Computed values

HCOO(ads) on CH2CHCH2-precovered Ir(111) with a CH2CHCH2 areal density of 2.9 × 10^14 cm⁻², lateral cell area: 1.03 nm² by rev-vdW-DF2 → q_Bader(ads) -0.55 e, adsorption-induced work function change -0.06 eV, largest harmonic frequency of the adsorbed species 2930 cm-1
amorphous In-Zn oxide (In:Zn = 2:1), O atom (neighbours In at 2.04 Å (which has 5 O), In at 2.16 Å (5 O), In at 2.17 Å (5 O)), defect-free, quenched sample 7, 1 eV broadening, energy scale calibrated to ZnO's measured peak by LAK with a full core hole on r2SCAN geometries (remark: such values missed their lab check; a learned potential made the glass) → onset energy of the oxygen K-edge NEXAFS spectrum at the 0.25 Mb level 531.24 eV, centroid energy of the O K-edge absorption spectrum between 528 and 548 eV 538.12 eV, O K-edge XANES peak energy (peak 1 of 3) 532.9 eV, photon energy of O K-edge absorption peak 2 of 3 537.5 eV, O K-edge absorption peak energy (3rd of 3 peaks) 544.4 eV
hydroxylated (-111) facet of m-HfO2 bearing 2.3 terminal and 2.3 bridging OH groups plus 2.3 adsorbed H2O per nm², Si atom (in C4H13N2Si; bonded to H and 2 N, and to O of the surface) of the adsorbed product of the step O-H* + SiH(NMe2)3 → O-SiH(NMe2)2* + HNMe2, adsorbed at an areal density of 0.76/nm² by r2SCAN on r2SCAN+rVV10 geometries (remark: the product may have lower forms) → ground-state q_Bader(Si) 3.00 e, q_Bader(Si) with the core hole (hole charge included) 2.80 e, number of electrons gained by the adsorbate on core-hole formation from Bader analysis, which overestimates the charge transfer 0.29
Se on Si's site with added H near the interface of SiO2 on Si(001), 3.7 Å into the Si from interface 1 by HISS (remark: one site in one model; shallow levels aren't counted) → q for all E_F within the Si band gap 1 e
a-InGaZnO (In:Ga:Zn = 3:1:1), O atom (bonded to 3 In and 1 Zn; 3.58 Å from the defect) at an O vacancy (charge 0; the missing O was bonded to 2 In and 2 Zn; nearest metals Zn at 1.6 Å, Zn at 1.8 Å, In at 1.8 Å, In at 2.5 Å and Zn at 3.7 Å) by DFT (r2SCAN) (remark: not checked against measurements; a learned potential made the glass; with the core hole its sign may differ) → initial-state O 1s core-level binding energy shift relative to the O average in the defect-free film -0.07 eV, O 1s binding energy shift without final-state effects, relative to the same atom in the absence of the defect -0.03 eV
(0001)-oriented beta-Si3N4 with surface concentrations of 6.0 NH2/nm2 and 6.0 NH/nm2, reaction N-SiH3* + N2H4 → N-SiH2(NHNH2)* + H2 (co-reactant's ligand exchange; following N-H* + SiH3(NiPr2) → N-SiH3* + HNiPr2; the grafted Si is bonded to one NH of the surface), lateral cell size 1.50 nm² by RPBE//r2SCAN+rVV10 (remark: not checked against measurements) → reactant adsorption energy (negative if bound) -0.04 eV, final-state energy with the by-product desorbed, referenced to the isolated reactants -0.05 eV, ΔE from infinitely separated reactants to infinitely separated products for the best of the sites tested -0.17 eV, energy of reaction with all products still adsorbed, relative to the isolated reactants -0.03 eV, energy change on desorption of the product molecule (adsorbed → gas) -0.02 eV
rutile SnO2 (space group #136), Cd dopant on a Sn site (Cd_Sn), charge 0, spin 1, about D2h symmetry, nucleus: Sn with 6 O at 2.04 to 2.07 Å, 2.04 Å from the atom with the most spin, mean of 2 alike by hybrid DFT (HSE06) → N↑ − N↓ in the atom's Voronoi cell -0.005 electrons, s-orbital spin population in the atom's PAW sphere -0.007 electrons, N_p↑ − N_p↓ in the atom's PAW sphere -0.004 electrons, d-orbital spin population in the atom's PAW sphere 0.004 electrons, N_f↑ − N_f↓ in the atom's PAW sphere 0.001 electrons
a-InGaZnO4 with OH coverage of 6.9 nm⁻², N atom (in C12H33N4Zr; bonded to 2 C and Zr; one of 2 alike) of reacted Zr(NEtMe)4 (turned into C12H33N4Zr (with H from the slab, on Ga and O)), adsorbed at an areal density of 0.43/nm² by PBEsol ΔSCF on r2SCAN+rVV10 geometries (remark: its lab check passed, but had no case like this; one small patch, and a learned potential made the glass; the surface is metastable, as it has a lower form; other products may be lower) → N 1s BE (vs. E_vac of the adsorbate-free surface, one-point calibration to experiment) 402.02 eV
a-InGaZnO (In:Ga:Zn = 1:2:1), O atom (bonded to 1 In, 1 Ga and 1 Zn; 2.90 Å from the defect) at interstitial H (charge -1; as H on metal; nearest metals Ga at 1.6 Å, Zn at 2.6 Å, Ga at 2.8 Å, Zn at 2.9 Å and In at 3.0 Å) by DFT (r2SCAN) (remark: such values missed their lab check; a learned potential made the glass; usually not the lowest form at this charge; includes a lasting rearrangement of the glass) → nuclear quadrupole coupling constant C_Q of ¹⁷O 3.18 MHz, asymmetry parameter η of the electric field gradient tensor 0.74
SH-decorated Ge dangling bond with three Ge back-bonds near the HfO2/Ge(001) interface, at a depth of 0.6 Å in Ge, measured from interface 2 between its lower (001) face and HfO2 by DFT (r2SCAN) (remark: one site in one model; the site was built around H, so may be tight; a lower structure may be missing; the passivant also bonds to other atoms; includes a wider rearrangement of the stack; a nearby site is lower; a lower state of another sort isn't counted; its depth differs with its charge; not checked against measurements) → passivation reaction energy (negative if exothermic) exchanging atoms with orthorhombic S8 and H2 molecules (Fermi level at mid-gap of Ge) -1.46 eV, energy of passivation by H2S with elimination of 1/2 H2 (E_F midway between the Ge VBM and CBM, negative if exothermic) -1.18 eV
zinc-blende GaP (space group #216), Ta dopant on a Ga site (Ta_Ga), total spin moment of 1 μB in the +1 charge state and 2 μB in the 0 charge state by hybrid DFT (HSE06) (remark: such energies were too low in their lab check) → vertical optical emission energy, conduction band to defect, charge +1 before capture 1.34 eV, vertical optical transition energy for electron ionization at q = 0 1.56 eV, E_em for hole capture at q = 0 (vertical, if radiative) 0.70 eV, vertical photoionisation energy for hole release from charge state +1 0.92 eV
gaseous La(OH), name: hydroxolanthanum by binary-encounter-Bethe (BEB) theory on G0W0 levels//ωB97X-D3(BJ) (remark: not checked against measurements) → Maxwellian-averaged ionization rate coefficient at an electron temperature of 2 eV 6.2e-15 m³/s, Maxwellian-averaged ionization rate coefficient at an electron temperature of 3 eV 2e-14 m³/s, Maxwellian-averaged ionization rate coefficient at an electron temperature of 5 eV 5.6e-14 m³/s, Maxwellian-averaged ionization rate coefficient at an electron temperature of 10 eV 1.4e-13 m³/s
rhombohedral perovskite LaAlO3, N dopant on an O site neighboring the O vacancy (N_O–V_O), ground-state structure at each charge state q by hybrid DFT (HSE06) (remark: rough, as the host's stress is far from linear; the supercell may bias an open shell's anisotropy; its two charges lie on unlike sites or axes; not checked against measurements) → (+1/0) charge transition level above the VBM at -1.5% hydrostatic volume change 3.742 eV, (+1/0) charge transition level above the VBM at +1.5% hydrostatic volume change 3.748 eV, thermodynamic transition level ε(+1/0) relative to the valence band maximum under +2% biaxial strain in the (001) plane 3.638 eV, ε(+1/0) − E_VBM for the lowest-energy orientation under [100] uniaxial stress at -1% strain 3.656 eV, ε(+1/0) − E_VBM for the lowest-energy orientation under [100] uniaxial stress at +1% strain 3.724 eV
tetragonal HfSiO4 (space group #141), N dopant on an O site neighboring a Si-on-Hf antisite defect (N_O–Si_Hf), charge +3, atom: N with 2 O at 1.46 Å, 1 Si at 1.85 Å and 1 Hf at 2.91 Å, part of the defect by PBEsol ΔSCF on r2SCAN geometries (remark: such values missed their lab check) → N 1s XPS chemical shift vs. N on the O site (q = -1) 7.75 eV
(001)-oriented polar orthorhombic Hf0.5Zr0.5O2 film (space group Pca2_1) between two short-circuited RuAl(110) electrodes, 8 cation planes thick, ordered alloy, CsCl-type RuAl strained to fit the film, abrupt single-domain model, polarization counted from cubic fluorite, with 1/2 O removed and 1/2 N added for each outermost cation at its top interface by LDA on r2SCAN+rVV10 geometries (remark: not checked against measurements) → difference in average electron barrier height of the two interfaces (polarization up minus down) 0.00 eV, excess energy of the P↑ state over the P↓ state -0.03 J/m²
cubic Ge (space group #227), Na interstitial at the perfect screw dislocation, Burgers vector 1/2⟨110⟩, line along ⟨110⟩, core structure: glide set, reconstructed with a double period, one defect per 16.1 Å of line by DFT (r2SCAN) (remark: this method missed its lab check in Si; the clean core has a lower form, which was corrected for) → dislocation binding energy for a Fermi level 0.05 eV above the valence band maximum, positive if attractive 1.10 eV, dislocation binding energy for a Fermi level 0.15 eV above the valence band maximum, positive if attractive 1.10 eV
β-Ga2O3, Ca dopant on a Ga site neighboring a Ge dopant on a Ga site (Ca_Ga–Ge_Ga), Ga site (6 × O, 1.94–2.07 Å) + Ga site (4 × O, 1.84–1.87 Å), q = 0 by DFT (r2SCAN) → atoms-in-molecules (AIM) charge of one oxygen atom 2.9 Å from the defect's center -1.29 e, atoms-in-molecules (AIM) charge of one oxygen atom 3.0 Å from the defect's center -1.30 e, O Bader charge averaged over 2 atoms located 3.4 Å from the center of the defect -1.32 e, atoms-in-molecules (AIM) charge of one oxygen atom 3.8 Å from the defect's center -1.33 e, atoms-in-molecules (AIM) charge of one gallium atom 4.1 Å from the defect's center 1.91 e, atoms-in-molecules (AIM) charge of one gallium atom 4.2 Å from the defect's center 2.00 e
CH3CHI adsorbed on the (111) face of rhodium with an existing adlayer of 1.9 acac/nm², 1.57 nm² cell, acac: acetylacetonate by r2SCAN+rVV10//rev-vdW-DF2 (remark: the same calculation in rev-vdW-DF2 missed its lab check on clean surfaces; the slab's lower magnetic state isn't used) → ΔE_f (vs. CH4(g), HI(g), H2(g)) 0.52 eV
hexagonal Ru (space group #194), substitutional-interstitial Cu-B pair (Cu on the Ru site), periodic simulation cell of 96 sites by PBEsol on rescaled r2SCAN geometries (remark: not checked against measurements) → E_bind for the most energetically favourable geometry found (positive if bound) 0.246 eV
gaseous In2(mmp)2(Me)4 in the saturated vapor over solid In2(mmp)2(Me)4, P21/c molecular crystal with 2 formula units in the primitive unit cell by rev-vdW-DF2 (remark: this method missed its lab check on differences between like compounds; melting and decomposition are ignored; this method overstates metal-organics' vapor pressures, on average over tenfold; this functional's sublimation energies depend on the pseudopotentials) → y_i at T_sat(1 Torr) 1
transfer of one hydrogen atom from SiH2Cl2* to the surface, leaving SiHCl2*, on Cl-modified NiSi(111) (Ni/Si-terminated, 6.9 preadsorbed Cl/nm²), lateral cell area: 1.16 nm² by RPBE//rev-vdW-DF2 (remark: it binds differently on the clean surface) → difference in gas-referenced transition-state energy between the covered and clean surfaces (covered − clean) 1.14 eV
In2O3 in the amorphous state, O atom (neighbours In at 2.08 Å (which has 5 O), In at 2.12 Å (3 O), In at 2.15 Å (6 O); 2.79 Å from the defect) at an O vacancy (charge 0; the missing O was bonded to 3 In; nearest metals In at 1.8 Å, In at 2.0 Å, In at 2.6 Å, In at 3.5 Å and In at 3.8 Å), broadened by 1 eV, energy scale aligned to the experimental peak of ZnO by LAK with a full core hole on r2SCAN geometries (remark: such values missed their lab check; a learned potential made the glass; the structure isn't a minimum in HSE06) → onset energy of the oxygen K-edge NEXAFS spectrum at the 0.25 Mb level 530.83 eV, centroid energy of the O K-edge absorption spectrum between 528 and 548 eV 537.97 eV, O K-edge XANES peak energy (peak 1 of 2) 532.8 eV, photon energy of O K-edge absorption peak 2 of 2 537.2 eV
TiB2 (space group P6/mmm), Cl migration by the interstitial mechanism, at the highest saddle for diffusion within the (001) plane, Cl next to 4 B and 2 Ti by DFT (r2SCAN) → Cl Bader charge -1.11 e, volume of the Cl atom's Bader basin 12.4 Å^3
pristine rutile GeO2(110) after substitution of 2 F for each of 3.7 O/nm², A = 1.07 nm² per surface cell by RPBE//r2SCAN+rVV10 (remark: sensitive to the slab's thickness) → shift of the vacuum level from the unmodified surface, relative to the potential deep in the slab 0.98 eV